Calculated properties

| formula | symmetry | method | result | experimental value |
|---|---|---|---|---|
| LiBF4 | Pnma, No. 62 | r2SCAN | formation enthalpy -3.18 eV/atom | LiBF4 (P3121): formation enthalpy = -1838.4 kJ/mol (298 K) |
| La2Ir3Ge | R-3m, No. 166 | PBE | atomic volume 19.4 Å^3/atom | - |
| Na2LiBP2 | P2_1/c, No. 14 | r²SCAN+rVV10 | net magnetic moment μ 0.00 μB/atom | - |
| CdSb2O6 | P-31m, No. 162 | HSE06 | calculated lowest direct bandgap 3.98 eV; D_calc 6.47 g/cc; E_hull (compound itself excluded from the hull) -66 meV per atom | - |
| Ba5Ga5Pb | P-6m2 | r2SCAN | D_calc 5.98 g/cc; E_hull (compound itself excluded from the hull) 9 meV per atom; cohesive energy (E_coh) 3.07 eV/atom; electronic density of states at the Fermi level N(E_F) 0.35 per eV per atom | - |
| NH4InBr2 | Pmm2 | r²SCAN+rVV10 | formation enthalpy -0.62 eV/atom | - |
| CaO2 | Pnma, No. 62 | HSE06 | calculated lowest direct bandgap 4.81 eV; D_calc 3.13 g/cc; E_hull (compound itself excluded from the hull) 139 meV per atom | CaO2 (I4/mmm): density = 3.23 g/cm³ |
| K2AgNbO4 | Amm2 | DD-r²SCANH with spin-orbit coupling | calculated E_g 3.87 eV | - |